compound  space group  method  remark  ΔEf [eV atom⁻¹]
rhombohedral Hg7S2Se2Te3  R3m, #160  DFT (r2SCAN)  -  -0.19
B5N4As  I-4m2  SevenNet-l3i5 (machine-learned potential)  doubtful: it relaxed to a cell whose proportions differ from the given one's by over 8%  -0.75
tetragonal W2Pt3  I4/mmm, #139  DFT (r2SCAN)  -  -0.24
tetragonal Ba4SbBiO  I4mm, #107  SevenNet-0 (machine-learned potential)  -  -1.54
orthorhombic ordered In0.4Al0.6As  Imm2, #44  PET-MAD-S 1.6 (machine-learned potential)  -  -0.51
L12 Pt3Ti  -  PET-MAD-S 1.6 (machine-learned potential)  -  -0.92
tetragonal Ag2CuAsS4  I-4, #82  MACE-MPA-0 (machine-learned potential)  -  -0.13
Rb6ICl5  P-62m  DFT (r2SCAN)  -  -2.13
orthorhombic V2WSi6  C222, #21  DFT-PBEsol  -  -0.54
trigonal SrLaAg2Si2  P-3m1, #164  r2SCAN+SOC  -  -0.52
trigonal Pb3Hg2ZnS6  P3m1, #156  MS0  -  -0.30
Mg2Sb2O7  C2/m  PBEsol+D3(BJ)  doubtful: it includes the strain energy of another functional's geometry  -1.92
tetragonal NaZn2AlO4  I-42m, #121  DFT (LDA)  -  -2.23
monoclinic AgZnAlTe3  Cm, #8  PET-OMat-S+D3(BJ) (machine-learned potential)  -  -0.29
tetragonal Ir4NiPd3Si4  I-42m, #121  DFT-PBEsol  -  -0.42
orthorhombic ordered Zr3.5Ti0.5CN  Imm2, #44  DFT (r2SCAN)  -  -1.04
NiPTe  P3m1  MS2  doubtful: it includes the strain energy of another functional's geometry  -0.13
Zr2SnS2Se4  P3m1  DFT (r2SCAN)  doubtful: it includes the strain energy of another functional's geometry  -1.25
BaMnRhP2  I-4m2  hybrid DFT (HSE06)  -  -0.65
monoclinic PbCd3TeSSe2  Cm, #8  PBEsol+D3(BJ)  -  -0.40
triclinic ordered MnAs1.5P2.5  P1, #1  DFT (r2SCAN)  -  -0.19
orthorhombic Ta2AuGa  Cmm2, #35  TM  -  -0.12
monoclinic Y3AlHf2N4  Cm, #8  HSE06+D3(BJ)  -  -1.40
trigonal GeGa4STe6  P-3m1, #164  rVV10  -  -0.16
HfTa3C4  Cmmm  hybrid DFT (HSE06)  -  -0.85
orthorhombic CaPbTi2O6  Amm2, #38  DFT (LDA)  doubtful: it relaxed to a cell whose proportions differ from the given one's by over 8%  -3.06
Sc2AlGaN4  C2/m  hybrid DFT (HSE06)  -  -1.34
monoclinic In2Al4Se3S3  Cm, #8  HSE06+D3(BJ)  -  -0.80
cubic SrMg4Sc  F-43m, #216  BEEF-vdW  -  0.00
tetragonal ordered Ga0.4Al0.6Bi  I-4m2, #119  hybrid DFT (HSE06)  -  -0.03
monoclinic ordered Mg0.25Cd0.75Te0.25S0.5Se0.25  Pm, #6  MS1  -  -0.75
CuGePSe  R3m  DFT (r2SCAN)  -  -0.20